tetragonal Mn2Rb3Br5Cl2 in I4/mmm was studied in r²SCAN+U+rVV10, where its ab-plane hole mass equals 5.2 m_0 and its hole effective mass along the c axis equals 8.5 m_0.